Simulation summary

r2SCAN-D4/SMD//B3LYP-D4 predicts that the aqueous cleavage of the Si-Si bond of SiHF2-SiH3 (a cluster model of silicon) by water (helped by NH3) (3 further explicit waters, etchant at 1 mol/L, associative path) (remark: this method missed its lab check) has a ΔG of the product complex vs. separated reactants (25 °C) of -138.2 kJ/mol.

r2SCAN+rVV10 predicts that the reaction Si-O + H2 → Si-H + H-O of one molecule with one Si-O bond in amorphous SiOₓ with x = 1.5 (modelled as Si44O66) (at one 1.63 Å bond picked as typical, with the attacked Si bonded to 3 O and 1 Si, and the leaving O to 2 Si at an angle of 146° to the bond, in the product) (remark: the glass is a bond-switching model) has a net charge on the attacked Si by Bader partitioning of 2.43 e, a Bader charge of the leaving oxygen of -1.48 e, a Bader charge of the molecule-derived attacking H of -0.66 e and a Bader charge q(H) of the transferred atom of 0.67 e.

r2SCAN gives anatase TiO2 (I41/amd) doped with Ce on 3.12% of the Ti sites (9.1×10²⁰ cm⁻³) (periodically repeated neutral dopants, lattice constants fixed at the undoped r2SCAN values) (remark: not checked against measurements) a mean normal strain (εxx + εyy + εzz)/3 on freeing the cell of 0.548 %, a c-axis lattice strain upon cell relaxation of 0.958 %, a strain normal to the c axis if the cell were allowed to relax of 0.343 %, a doping-induced linear strain coefficient β (ε = βN) of 5.99 Å^3 and a theoretical lattice-strain contribution to the doping-induced band gap change of 0.004 eV.

r2SCAN+rVV10 gives the band of the Al-O stretch of OH bonded to Al (mixed with the bend of OH bonded to Al; motion of the slab's own bonds; 4 modes per cell) at the reacting site before the step O-H* + MoO2Cl2 → O-MoO2Cl* + HCl on AlN(10-10) with 1 ML OH atop surface Al and 1 ML H atop surface N (one per site) (simulation cell of 0.9 nm²) an average length of the bonds undergoing the stretching vibration of 1.735 angstrom, a bond-parallel Cartesian force constant k∥ between the two bonded atoms of 19.3 eV/Å² and a weight of the assigned motion in the band of 71 %.

HSE06 gives Cu incorporated on the Si sublattice in zircon (ZrSiO4) (remark: this method missed its lab check on levels) a zero-phonon line for electron capture in charge state -1 of 3.86 eV, a lattice relaxation energy for electron capture by the -1 charge state of 1.09 eV, an avg. phonon energy (e⁻ capture at q = -1) of 84 meV, a S (Huang–Rhys, lower bound) for e⁻ capture at q = -1 of 13.0, a classical electron capture barrier for charge state -1 of 1.76 eV and a peak emission energy Eem for electron capture at charge -1 (if radiative) of 2.77 eV.

binary-encounter-Bethe (BEB) theory on G0W0 levels//ωB97X-D3(BJ) predicts that gaseous SnF4(AsH3) (name: (arsine)tetrafluorotin) (remark: this method missed its lab check) has a total electron-impact ionization cross section at the peak of 12.1 Å².

r2SCAN gives Mg at a substitutional site complexed with O at a substitutional site in diamond (carbon) (charge 0, C1 but nearly Cs symmetry, atom: the defect's O, with 2 C and 1 Mg as neighbours) (remark: the ground state's spin is unsure; a nearby empty level may soften the modes too much) an Einstein frequency along the stiffest axis (all other atoms fixed) of 913 cm⁻¹, a middle principal Einstein frequency of the atom with the rest of the lattice held fixed of 798 cm⁻¹ and a lowest principal Einstein frequency of the atom with the rest of the lattice held fixed of 565 cm⁻¹.

r2SCAN + T-matrix and Boltzmann transport gives a Mn interstitial defect in cubic gallium arsenide (defect conc. 1E20/cm3, q = +2, 5 unpaired e⁻, excl. free-carrier scattering) (remark: this method missed its lab check on dopants that give free carriers; the defect's scattering is probably a little low; leaves out scattering by the defect's spin or reorientation) an average phonon-defect scattering rate at 0.5 THz due to force-constant changes only of 0.0039 ns⁻¹, an average phonon-defect scattering rate at 1 THz due to force-constant changes only of 0.083 ns⁻¹, an average phonon-defect scattering rate at 1.5 THz due to force-constant changes only of 0.95 ns⁻¹, an average phonon-defect scattering rate at 2 THz due to force-constant changes only of 19 ns⁻¹, an average phonon-defect scattering rate at 3 THz due to force-constant changes only of 32 ns⁻¹ and an average phonon-defect scattering rate at 4 THz due to force-constant changes only of 53 ns⁻¹.

r2SCAN predicts that Mg incorporated on the Si sublattice complexed with N incorporated on the O sublattice in low quartz (silica) (lowest-energy configuration for each charge state) (remark: not checked against measurements) has a defect relaxation volume for q = 0 of -8.0 Å^3.

HSE06 (partly with r2SCAN force constants) + T-matrix gives Zn incorporated on the Ga sublattice in α-gallium oxide (net charge -1 e) (remark: not checked against measurements; the defect's scattering is probably a little low; a charged defect's resonance can depend on the cell's size) a lowest phonon resonance frequency (sharp or broad resonance) in the scattering phase shifts of 4.0 THz.

r2SCAN gives a Cr interstitial defect in Pb2ZrTiO6 (PZT 50/50) in R3m, rhombohedral a chromium Bader net charge at a total defect charge of 0 of 1.18 e.

HSE06 on r2SCAN geometries gives an O atom (bonded to 1 In, 1 Ga and 2 Zn at 1.85 to 2.23 Å) in amorphous In-Ga-Zn oxide (In:Ga:Zn = 2:1:2) (defect-free, quenched sample 6) (remark: such values missed their lab check; a learned potential made the glass) a ¹⁷O C_Q of -2.89 MHz.

r2SCAN predicts that the recoil ejection of Cl from the surface of initially bare Mo(100), then modified (added Cl: 1.3 per nm²) (kick along the outward normal to the Cl atom, which has 2 Cl-Mo bonds to the surface and is outermost, 0.79 nm² cell at 0 K) (remark: this method missed its lab check on differences between elements' cohesive energies) has a neutral Cl removal energy at frozen geometry of 4.64 eV.

binary-encounter-Bethe (BEB) theory on Hartree-Fock orbitals with an ωB97M-V threshold gives gaseous SiF3(hmds) (name: (bis(trimethylsilyl)amino)trifluorosilane) (remark: not checked against measurements) a total electron-impact ionization cross section at 70 eV of 28.1 Å², a total electron-impact ionization cross section at 100 eV of 27.9 Å², a total electron-impact ionization cross section at 200 eV of 22.8 Å², a total electron-impact ionization cross section at 500 eV of 13.6 Å² and a total electron-impact ionization cross section at 1000 eV of 8.34 Å².

HSE06 predicts that interstitial Li in WO3 in P21/c (remark: a lower state may be missing; a less sure level; the host's gap is unsure; this method missed its lab check) has a charge-state transition level (+1/0) under the CBM of 0.14 eV.

LC-ωPBE-D3(BJ)/SMD//B3LYP-D4 predicts that the aqueous cleavage of the Si-Si bond of SiH(OH)2-SiH3 (a cluster model of silicon) by OH⁻ with N(CH3)4⁺ (3 further explicit waters, etchant at 1 mol/L, its parts already together, associative path) (remark: this method missed its lab check; the change with temperature is unreliable; rough, as its top isn't a saddle) has a decadic logarithm of the Eyring–Polanyi rate per bond in s⁻¹ at 80 °C with the pre-formed etchant complex at 1 mol dm⁻³ of 4.7.

HSE06 on r2SCAN geometries gives 4H-SiC:Mn (P63mc, [Mn] = 1.3×10²¹ cm⁻³, 2.78% of Si sites) (neutral dopant in a periodic supercell, quasi-cubic site with 4 C neighbors, undoped r2SCAN lattice parameters, 3m site symmetry, without SOC) (remark: not checked against measurements; another form is close in energy, and other methods may prefer it) a ΔE_VBM (doped minus undoped, host cores aligned) of -0.109 eV, a Bloch spectral weight of the VB edge of 82 %, a Mn contribution to the valence band maximum of 1.4 %, a minority-minus-majority spin splitting of the valence band maximum (VBM) of 0.043 eV, a CBM shift upon doping, with host-core alignment of 0.036 eV and a band-unfolding weight of the CBM state of 92 %.

r2SCAN on HSE06 geometries gives Au incorporated on the Hf sublattice in HfZrO4 (HZO) in Pc, monoclinic (polar orthorhombic phase, Hf and Zr in alternate (001) planes, charge 0, spin 1/2, about C1 symmetry, nucleus: Hf with 7 O at 2.05 to 2.25 Å, 4.56 Å from the atom with the most spin) (remark: hardly checked against measurements for such a metal; the isotropic part lacks core polarization) an A_iso(¹⁷⁷Hf) of -2.28 MHz and a dipolar ¹⁷⁷Hf hyperfine coupling constant T (A∥ = a_iso + 2T) of 0.40 MHz.

r2SCAN predicts that Os interstitial migration in Ti5Si3 (pentatitanium trisilicide) in P63/mcm, hexagonal (remark: not checked against measurements; a lower, disordered structure isn't counted) has an activation energy for migration in the [001] direction of 0.11 eV, a 3D migration barrier of 2.92 eV and a highest saddle-point energy along the Os diffusion path relative to bulk Os of 1.92 eV.

RPBE//rev-vdW-DF2 gives the reaction HCOOH* → COOH* + H* on Ru(0001) precovered with 1.3 hfac per nm² (1.59 nm² cell, hfac: hexafluoroacetylacetonate) (remark: not checked against measurements; an adsorbed state may be short-lived) a reaction energy for separately adsorbed reactants and products of -0.34 eV.

PBE0-D3(BJ)/SMD//B3LYP-D4 gives the aqueous-phase reaction between HOCl and SiH3(GeH3) forming HCl and SiH3(OGeH3) (solutes in molecular (undissociated) form, 1 M in pure water, implicit solvation only) (remark: checked against only a few measurements) a Gibbs free energy of reaction at 25 °C of -322.3 kJ/mol.

rev-vdW-DF2 predicts that the decomposition of an adsorbed EtCp ligand to adsorbed cyclo[C(CH2CH2)CHCHCHCH] and adsorbed H on Ir(100) (remark: this method missed its lab check) has an activation barrier relative to the adsorbed reactant of 0.44 eV.

LAK on r2SCAN geometries gives a Zn atom (bonded to 4 O; 3.68 Å from the defect) at an O vacancy (charge 0; the missing O was bonded to 2 Ga and 1 Zn; nearest metals Zn at 1.5 Å, Ga at 1.9 Å, Ga at 2.4 Å, Ga at 2.9 Å and Zn at 3.2 Å) in a-GaZnO (Ga:Zn = 1:2) (remark: such values missed their lab check; a learned potential made the glass; includes a lasting rearrangement of the glass) a ⁶⁷Zn NMR quadrupolar coupling parameter C_Q of 33.9 MHz.

PBEsol predicts that CuAl2 (copper dialuminide) in I4/mcm, tetragonal (C16 phase, pure shear stress on the (110) plane in the [001] direction) (remark: the same calculation in r2SCAN missed its lab check; in r2SCAN an instability sets in before the peak) has a theoretical shear strength at the first true-stress peak of 9.43 GPa.

PBEsol predicts that ordered Ga-for-W substitution (1 per 16 W sites) in W (tungsten) in Im-3m, cubic (neutral W15Ga supercell, space group Pm-3m, uniaxial tension along [100], transverse stresses relaxed) has a true axial stress σt under 1% tensile strain of 3.68 GPa, a true axial stress σt under 2.5% tensile strain of 8.67 GPa, a true axial stress σt under 5% tensile strain of 15.7 GPa, a true axial stress σt under 7.5% tensile strain of 20.6 GPa, a true axial stress σt under 10% tensile strain of 23.1 GPa and a true axial stress σt under 12.5% tensile strain of 24.0 GPa.

r2SCAN gives an O atom (bonded to 2 In and 2 Zn; 2.64 Å from the defect) at an O vacancy (charge +2; the missing O was bonded to 2 In, 1 Ga and 1 Zn; nearest metals In at 2.1 Å, Zn at 2.3 Å, Ga at 2.5 Å, In at 2.7 Å and In at 3.4 Å) in amorphous indium gallium zinc oxide with an atomic ratio of In:Ga:Zn = 4:2:3 (remark: not checked against measurements; a learned potential made the glass; without the cell's charged background, about 0.2 eV higher per unit of positive charge; with the core hole its sign may differ) an initial-state O 1s binding energy relative to the average for oxygen in the defect-free film of 0.53 eV and a change in the atom's initial-state O 1s binding energy on introducing the defect of 0.51 eV.

TASK on r2SCAN geometries predicts that Zn2SnO4 (P4122) doped with Zr on 3.12% of the Zn sites (7.7×10²⁰ cm⁻³) (neutral dopant in a periodic supercell, site coordinated by 6 O, undoped r2SCAN lattice parameters, site symmetry 2, without SOC) (remark: not checked against measurements; another form is close in energy, and other methods may prefer it) has a ΔE_VBM (doped minus undoped, host cores aligned) of -0.019 eV, a Bloch spectral weight of the VB edge of 86 %, a Zr contribution to the valence band maximum of 0.0 %, a CBM shift upon doping, with host-core alignment of -0.089 eV, a band-unfolding weight of the CBM state of 98 % and a Zr-projected weight of the conduction-band edge of 0.6 %.

HSE06 predicts that Sc on Mg's site next to interstitial H in MgO in Fm-3m (charge +1, spin 1/2, about C3v symmetry, nucleus: Mg with 6 O at 2.08 to 2.11 Å, 3.38 Å from the atom with the most spin, mean of 3 alike) (remark: this charge is never the stable one; the isotropic part lacks core polarization) has a smallest-magnitude principal value of the ²⁵Mg hyperfine tensor of -0.38 MHz, a principal value of A(²⁵Mg) with the second-largest magnitude of -0.47 MHz and a largest-magnitude principal value of the ²⁵Mg hyperfine tensor of -1.02 MHz.

LAK with a full core hole on r2SCAN geometries predicts that the mean spectrum of 8 random O atoms in amorphous In-Ga-Zn oxide (In:Ga:Zn = 2:3:1) (defect-free, quenched sample 1, 1 eV broadening, energy scale calibrated to ZnO's measured peak) (remark: not checked against measurements; a learned potential made the glass) has a σ_peak of the O K-edge absorption (single peak) of 0.98 Mb.

HSE06 predicts that wz-ZnO with a cation-site Mn concentration of 4.17% (no applied stress, one SQS realization with cell contents Zn46Mn2O48) (remark: not checked against measurements) has an electromechanical coupling coefficient k_t² of 7.2 %.

transition-state theory on rev-vdW-DF2//r2SCAN+rVV10 predicts that the reaction O-H* + O-Mg(OH)* → (O)2Mg* + H2O (condensation; following O-H* + MgCp2 → O-Mg(C5H5)* + CpH and then O-Mg(C5H5)* + H2O → O-Mg(OH)* + CpH; the grafted Mg is bonded to one O and two OH of the surface) on hydroxylated α-Al2O3(0001) (15.3 bridging OH nm⁻²) (simulation cell of area 1.37 nm²) (remark: not checked against measurements; the products lie above the transition state) has a log10 of the barrier-crossing rate constant (k in s⁻¹) at 100 °C of 9.9, a log10 of the barrier-crossing rate constant (k in s⁻¹) at 200 °C of 10.5, a log10 of the barrier-crossing rate constant (k in s⁻¹) at 300 °C of 10.9 and a log10 of the barrier-crossing rate constant (k in s⁻¹) at 400 °C of 11.1.

PBEsol predicts that the open step along [11-2] on the (111) surface of Ni in Fm-3m (unreconstructed, one layer high, from the vicinal (354) surface with terraces 9.8 Å wide) (remark: such dipoles came out smaller than the few measured ones) has a step-induced dipole moment μ per edge repeat (μ > 0 lowers the work function) of 0.319 D.